DFT results

PET-OMat-S (machine-learned potential) gives Ag2Cu7 (Immm) a bulk modulus B0 of 123 GPa.